Calculated properties

crystal & space group & case & functional & remark & result \\
\hline
Mg4S3Te & Pm & Br substituting for Te (site 2 of 2), 1 in 4 & r2SCAN meta-GGA & - & substitution energy 0.68 eV \\
ordered WS1.25Se0.75 & P3m1, No. 156 & tantalum at the tungsten position (Ta_W) (site 4 of 4), on 1 of 12 sublattice sites & optB88-vdW & doubtful & total spin moment per cell 0.000 μB; largest on-site spin moment 0.000 μB \\
ordered AlAs0.25Sb0.75(010) surface & Cm, No. 8 & 10.7 Å slab & SevenNet-0 (machine-learned potential) & - & E_surf 0.46 J m-2 \\
Cu2GaInO4 & P-3m1, No. 164 & - & DFT (PBEsol) & - & unit cell dimension a 3.138 Å; unit-cell parameter c 11.54 Å; crystal density 6.338 g cm⁻³; mean nearest-neighbor separation 1.899 Å; shortest interatomic distance d_min 1.833 Å \\
AlHfN2F & P-6m2 & (11-20) surface, 11.6 Å film & DFT (PBE) & - & computed lowest direct bandgap 0.594 eV \\
ε-FeSi-type NiSi & - & neutral nickel vacancy (V_Ni), supercell of 32 atoms & r2SCAN meta-GGA & - & electronic DOS in a window of about ±0.4 eV centered on the Fermi energy 0.345 states/eV per atom \\
ordered Sn0.5Ge0.5S2 & P2/m, No. 10 & 2D sheet, 2 layers thick & DFT-LDA & - & electron effective mass m* 0.38 m_e \\
Li2NbO6Ta & R3, No. 146 & - & PET-OMat-S (machine-learned potential) & - & V/N 10.9 Å3/atom \\
AlAsBN(11-20) surface & R3m, No. 160 & 4.9 Å slab & HSE06@PBE & doubtful: the step to a band edge, which was taken from another method's bands, may not hold here & electron affinity χ 4.15 eV \\
CuInSnGeO6 & R3 & - & r2SCAN meta-GGA & - & electronic DOS in a window of about ±0.4 eV centered on the Fermi energy 0.106 states/eV per atom; mixing energy relative to CuInSn2O6 and CuInGe2O6 in the R3 structure 37.15 meV atom⁻¹ \\
CN3Nb4 & Fmm2, No. 42 & neutral nitrogen vacancy (V_N) (site 2 of 2), relative to the pure elements, supercell of 24 atoms & PET-OMat-S (machine-learned potential) & - & energy of formation 3.95 eV \\
CoAgAl2 & P4/mmm & (110) surface, 8.1 Å film & DFT (PBEsol) & doubtful & near-EF spin polarization -5.60 %; largest on-site spin moment 0.073 μB \\